{"formula": "rhombohedral Hf3N4(11-20) surface", "sg": "R-3m, No. 166", "case": "thickness t = 5.1 Å", "xc": "HSE06 hybrid DFT", "computed smallest valence-to-conduction band gap at the same k-point [eV]": 1.427, "experiment": "bulk Hf3N4 (cubic (c-Hf3N4), I-43d): band gap = 1.8 eV"}
{"formula": "rhombohedral KClF2", "sg": "R-3m, No. 166", "xc": "r2SCAN meta-GGA", "computed smallest valence-to-conduction band gap at the same k-point [eV]": 3.874}
{"formula": "orthorhombic Ag2SeO4(001) surface", "sg": "Fddd, No. 70", "case": "thickness t = 9.4 Å", "xc": "HSE06 hybrid DFT", "computed smallest valence-to-conduction band gap at the same k-point [eV]": 2.658}
{"formula": "trigonal Mg2Al2S2Se3", "sg": "P-3m1, No. 164", "case": "ultrathin sheet, 1 layer thick", "xc": "DFT-LDA", "computed smallest valence-to-conduction band gap at the same k-point [eV]": 1.568}
{"formula": "monoclinic GaAl4As2Sb3", "sg": "Cm, No. 8", "xc": "HSE06 hybrid DFT", "computed smallest valence-to-conduction band gap at the same k-point [eV]": 1.363}
{"formula": "SrMoO4", "sg": "P21/c", "case": "(001) surface, 3.5 Å film", "xc": "HISS", "computed smallest valence-to-conduction band gap at the same k-point [eV]": 6.777}
{"formula": "rhombohedral Pb3CdTe4", "sg": "R-3m, No. 166", "xc": "DFT (PBEsol)", "computed smallest valence-to-conduction band gap at the same k-point [eV]": 0.665}
{"formula": "tetragonal Cs2SnCl2At2(100) surface", "sg": "I4/mmm, No. 139", "case": "thickness t = 13.9 Å", "xc": "TM", "computed smallest valence-to-conduction band gap at the same k-point [eV]": 1.849}